Calculated properties

formula & symmetry & theory & remark & bulk modulus B [GPa] \\
\hline
Br3CaI3In2Pb & P1 & HSE06 & - & 13 \\
AgPdY2 & P4/mmm & HSE06 & - & 78 \\
HfS6Sn2 & R-3 & vdW-DF & - & 26 \\
RbPBr6 & C2/m & PBEsol & - & 9 \\
SrCu2P & I-4m2 & PET-OMat-S (machine-learned potential) & - & 64 \\
AgNi2Pt3 & P4/mmm & r2SCAN & doubtful & 203 \\
InMgPdTi & P4mm & PBEsol & - & 82 \\
Al4AuCu & I422 & PBEsol & - & 112 \\